First-principles data

1. AlInSc2O6 [R3], magnesium on the scandium site (MgSc) (site 1 of 2), substituted fraction x = 1/8: HSEsol calculated widest DOS gap near the Fermi level E_F 5.167 eV, calculated electronic gap between occupied and empty levels 0.000 eV, total magnetization of the cell 1 μ_B, maximum local spin moment 0.105 μ_B
2. InSbSeTe2 [R3m], 2D sheet, layer number N = 1: PBE+D3(BJ) average nearest-neighbor distance ⟨d_NN⟩ 2.897 Å, geometric thickness (center to center of the outermost atoms) 6.959 Å, cell parameter a 4.188 Å